Calculated properties

Compound & Symmetry & Theory & Vacuum work function [eV] \\
\hline
(321) Nb$_3$Ir surface & Pm$\bar{3}$n, #223 & DFT-r2SCAN & 3.86 \\
(100) AuRhTe$_4$ surface & C2/m, #12 & r²SCAN+rVV10 & 5.09 \\